Crystal	Symmetry	Theory	Result
HfTaNbC3	Imm2	DFT (r2SCAN)	formation energy -0.88 eV atom⁻¹
In₂MnZr₆	P6̄2m, No. 189	hybrid DFT (HSE06)	near-Fermi-level density of states (DOS, window half-width ≈ 0.2 eV) 0.753 states/eV per atom